Calculated properties

## BN (space group F-43m), Fe on B's site, charge 0, spin 5/2, about Td symmetry
DD-PBE0 on HSE06 geometries results
total boron spin population: 0.17 electrons
total iron spin population: 3.91 electrons
total nitrogen spin population: 0.92 electrons